{"formula": "B₂Ta₃", "sg": "P4/mbm", "case": "dilute solid solution of gold", "xc": "r²SCAN", "remark": "it replaces Ta; with a chemical potential of -0.17 eV for the replaced atom", "dissolution energy from the elemental solute [eV]": 1.70}
{"formula": "SrCu4Sn2", "sg": "I4/mcm", "case": "dilute Ru solute", "xc": "r²SCAN", "remark": "it replaces Cu; with a chemical potential of 0.0 eV for the replaced atom", "dissolution energy from the elemental solute [eV]": 0.50}